Computed values

cubic yttria (Ia-3), fluorine dopant on an oxygen site (F_O), charge -1, atom: Y with 5 O at 2.25 to 2.35 Å and 1 F at 2.32 Å, 2.2 Å from the defect
functional: DFT-r2SCAN
Y Bader charge q (ground state): 2.04 e
shift in the QTAIM atomic charge of Y from its value in the defect-free crystal: -0.16 e